Computed values

1. Ba<sub>3</sub>SrCo<sub>4</sub>O<sub>12</sub> (Pmm2): r2SCAN+U rate of change of the band gap with pressure -31.9 meV/GPa, computed hydrostatic deformation potential of the gap (dE_g/dlnV) 3.06 eV, logarithmic volume derivative of the magnetic moment 0.94, B 96.0 GPa
2. Pt<sub>5</sub>Al (Cmmm): DFT (r2SCAN) bulk modulus 253 GPa
3. NaCaCeCl<sub>6</sub> (P-31c): r2SCAN+U magnitude of the Ca quadrupole coupling constant 0.635 MHz, frequency of the uppermost Ca NQR line 0.136 MHz, zz component of the Cl electric-field-gradient tensor in its principal axis system -4.06 ×10²¹ V/m², quadrupole asymmetry parameter for chlorine 0.31, magnitude of the Cl quadrupole coupling constant 8.03 MHz, frequency of the uppermost Cl NQR line 4.08 MHz
4. CeRhIn<sub>5</sub> (P4/mmm): DFT (r2SCAN) mass per unit volume 8.21 g/cm^3